Computed values

At the r²SCAN level, Cr₄Zr₄Si₇ [No. 139] (non-spin-polarized) shows a formation enthalpy of -0.57 eV per atom.
According to r²SCAN, NaCaBr3 [R-3] has a formation enthalpy of -2.11 eV per atom.
According to r2SCAN+rVV10, In2AsSe [P-3m1] (no spin) has a formation enthalpy of -0.47 eV per atom.
According to r2SCAN+U+rVV10, NH₁₀Fe₃S₂O₁₄ [No. 5] has a formation enthalpy of -1.32 eV per atom.
According to r²SCAN, NaPd3H2 [Cmmm] has a formation enthalpy of -0.19 eV per atom.
At the r²SCAN level, Zn₂GeS₄ [No. 31] shows a formation enthalpy of -0.72 eV per atom.
According to r²SCAN, BaI₂·2H₂O [No. 15] has a formation enthalpy of -1.43 eV per atom. Experimentally, it has a formation enthalpy of -1218 kJ/mol for BaI2(H2O)2, or -1.403 eV/atom (monoclinic, 298 K).
At the r²SCAN level, Li2Mg3Si2 [R-3m] shows a formation enthalpy of -0.20 eV per atom.